- monoclinic PbSnTeSe [P21/m]: PBEsol atomic volume 29.7 Å³/atom
- tetragonal Sc3MgGa2 [P4/mmm], fixed Sc3ZnGa2 cell: r2SCAN average nearest-neighbour interatomic distance 2.854 angstrom, average nearest-neighbor distance at the 8-coordinate Mg site 2.976 angstrom
- tetragonal Ta4CuGa [I422]: TM density of electronic states g(E) within roughly 0.2 eV on either side of the Fermi level 0.639 states/eV per atom
- monoclinic BiSbSe3 [P2/m]: PET-MAD-S 1.6+D3(BJ) (machine-learned potential) incompressibility 36 GPa